DFT results

MnGa₂S₄ in I4̄ was studied in r²SCAN+rVV10, where its bulk modulus B equals 47 GPa.
Y₂MoRu₃ in P6₃/mmc (spin-orbit: if heavy) was studied in r2SCAN, where its electrical resistivity due to phonon scattering at 300 K in the direction of highest conductivity (r²SCAN plus any spin-orbit coupling correction) equals 35.46 μΩ-cm, its r2SCAN electrical resistivity anisotropy ratio (max/min, including any SOC correction) equals 2.31, its phonon-limited resistivity at 77 K from the Ziman formula (r2SCAN, including any spin-orbit correction) equals 9.71 μΩ-cm, its (1/ρ)(dρ/dT) of the phonon-limited resistivity at 300 K in r2SCAN with any SOC correction equals 0.355 % per K, its r2SCAN Drude scattering time τ of electrons at 300 K, including any SOC correction equals 7.3 fs and its Drude plasma frequency calculated with r2SCAN equals 3.42 eV.
Ag₂CuAsTe₄ in I4̄2m was studied in r²SCAN+rVV10, where its atomic volume equals 29.3 Å3/atom.
Within HSE06, ilmenite-type MgGeO₃ in R3̄ (temperature: 300) is found to have a κ_L along c at 300 K (HSE06, phonon BTE) of 13.98 W/m-K.